When a nanosheet of BiScSe2Te is calculated with PBE+D3(BJ) (remark: doubtful), the ionization energy is 6.19 eV.
We ran PBE+D3 on a nanosheet of Sb2Se2Te (bilayer, one layer rotated by 180°, Se directly above Te) (remark: doubtful) and found that its ionization energy is 4.29 eV.